First-principles data

DFT (r2SCAN) gives substitutional Sr on the Hf site in hafnium oxide in P4₂/nmc (remark: this charge state isn't settled) a strontium Bader net charge at a total defect charge of 0 of 1.60 e and a strontium Bader net charge at a total defect charge of -2 of 1.57 e.